DFT results

Compound  Space group  Case  Method  Remark  Energy of formation [eV/atom]  expt.
NdCrSO6  P-31c  -  PBE+U  -  -2.4  -
ordered InP0.25As0.25Sb0.5  P1, triclinic  -  GGA-PBE  -  -0.1  -
ZrMoN2  P-3m1, trigonal  -  r2SCAN meta-GGA  doubtful: it includes the strain energy of another functional's geometry  -1.0  -
Hf2NbO6  P-3m1, trigonal  -  GGA-PBE  -  -3.1  -
Ge2Ga2Te5  P-3m1, trigonal  -  GGA-PBEsol  doubtful: it includes the strain energy of another functional's geometry  -0.1  -
AgLiTa2O6  R3, rhombohedral  -  GGA-PBE  -  -2.3  -
WC-type NbN  -  -  WC  doubtful: it includes the strain energy of another functional's geometry  -1.6  NbN (phase not stated): formation enthalpy -236.4 kJ/mol (298.15 K)
Zr2InS3  P-3m1, trigonal  -  DFT-LDA  -  -1.5  -
ordered HgS0.25Se0.75  Cm, monoclinic  -  DFT-LDA  doubtful  -0.2  -
ZrTaGe2  Pmmm, orthorhombic  -  PET-OMAD-S (machine-learned potential)  -  -0.4  -
MnNiS2  Imma, orthorhombic  -  MACE-MPA-0 (machine-learned potential)  -  -0.4  -
CuCo  P-3m1, trigonal  -  PW91  doubtful: it includes the strain energy of another functional's geometry  0.1  -
MoNi2Sn  Fm-3m  -  MACE-MPA-0 (machine-learned potential)  -  0.1  -
PdPt2  P-3m1, trigonal  -  GGA-PBEsol  -  0.0  -
HfZrSi2O8  Amm2  -  GGA-PBEsol  -  -2.8  -
YInGa2O6  P-3m1, trigonal  -  GGA-PBEsol  -  -2.3  -
cubic perovskite PbSnO3  Pm-3m, cubic  -  GGA-PBEsol  -  -1.4  -
InNbS4  R-3m  -  GGA-PBEsol  -  -0.6  -
ordered Ta0.25Nb0.75As0.5P0.5  Cm, monoclinic  -  GGA-PBE  -  -0.8  -
PbGeSi2O8  P3, trigonal  -  GGA-PBE  -  -1.9  -
SiSeBr2  C2/m, monoclinic  -  DFT-LDA  doubtful: it includes the strain energy of another functional's geometry  -0.3  -
Cd2HgZn3Te6  P3m1, trigonal  P3m1 chemical order, 30% hetero-pairs  PBE+D3(BJ)  doubtful: it includes the strain energy of another functional's geometry  -0.3  -
Rb3CrCl6  I4/mmm, tetragonal  -  GGA-PBEsol  -  -1.6  -
CsCl-type LiHg  -  -  PET-OMAD-S (machine-learned potential)  -  -0.4  formation enthalpy -20.8 kcal/mol